Computed values

Calculations on Ag2CuSc3 (P4/mmm, tetragonal) with r²SCAN yield a nearest neighbours (Sc–Cu) of 2.83 Å and a nearest neighbours (Sc–Ag) of 2.95 Å.
Calculations on Ni3Li3O3F5 (Cm, monoclinic) with r²SCAN+U shifted to the HSE06 gap yield a refractive index at 589 nm (at 55° from a) of 1.73, a refractive index at 589 nm (at 21° from c) of 2.23 and a refractive index at 589 nm (along b) of 2.69.
With r²SCAN, we obtain for NbTi4N2 (R-3m, rhombohedral) a unscreened plasma energy of free electrons of 3.18 eV, a least unscreened plasma energy over polarisations of 1.78 eV, a lowest plasmon of 17.06 eV, a sunlight absorbed by an opaque piece of 43 %, a daylight through a 10 nm film of 24 % and a width of hyperbolic range of 0.00 eV.
Calculations on U3PaRb3Te8 (R-3m, rhombohedral) with r²SCAN+rVV10 yield an energy of formation of -1.20 eV/atom.
With r²SCAN+rVV10 shifted to the HSE06 gap, we obtain for C18H12Dy2O14 (P-1) (remark: 4f levels left out) an onset of direct absorption at 1 per μm of 4.36 eV, a theoretical onset above band gap of 0.03 eV, an onset of direct absorption at 10 per μm of 4.78 eV, a direct absorption at 589 nm of 0.00 per μm and an efficiency of an ideal solar cell 0.5 μm thick by direct absorption of 0.0 %.
Calculations on Mo2N (Pmm2) with r²SCAN yield a states at the Fermi level of 0.43 per eV per atom.
With r²SCAN, we obtain for Ti4PdBi (C2/m) a mean Bader charge (Ti) of 0.68 e, a mean Bader charge (Pd) of -1.56 e and a mean Bader charge (Bi) of -1.16 e.
With r²SCAN, we obtain for Fe5As4 (I4/m) a site moments (As) of -0.06 μB.
With HSE06, we obtain for IrCuPbO5 (C2/c, monoclinic) a sizes of the largest moments within atomic spheres (Cu) of 0.70 μB and a sizes of the largest moments within atomic spheres (Ir) of 0.69 μB.
With r²SCAN+U, we obtain for Ta2MnBa3O9 (P-3m1, trigonal) an electron mass (in the ab plane) of 0.96 m_e and an electron mass (along c) of 1.7 m_e.
Calculations on AlFeCs2Se4 (C2, monoclinic) with r²SCAN+rVV10 yield a distance to the next valence band of its spin of 0.03 eV.
Calculations on RbVBr3 (P63cm) with r²SCAN + spin-orbit coupling yield a magnetic anisotropy constant of -0.095 MJ/m³ and a magnetic anisotropy energy of -0.088 meV per magnetic atom.
With r²SCAN, we obtain for Y6Ge3SeS2 (C2/m) (remark: metallic, and in good metals electrons carry most of the heat) a bulk over shear modulus of 1.53, a longitudinal sound speed of 5.16 km/s, a transverse sound speed of 3.05 km/s, a mean sound speed of 3.38 km/s, a Debye temperature of 348 K and a minimum lattice thermal conductivity of 0.75 W/(m K).
Calculations on Ni2(m-dobdc) (C8H2Ni2O6) with r²SCAN+rVV10 yield a bulk over shear modulus of 2.59, a longitudinal sound speed of 4.91 km/s, a transverse sound speed of 2.48 km/s, a mean sound speed of 2.78 km/s, a Debye temperature of 287 K and a minimum lattice thermal conductivity of 0.66 W/(m K).
With r²SCAN, we obtain for AuRh2CoLa8 (P2/m, monoclinic) a volume of 31.7 Å³/atom.
Calculations on HfZn3 (Cmcm) with r²SCAN yield a width of hyperbolic range of 0.00 eV and a mean interband ε2 from 800 to 2500 nm of 28.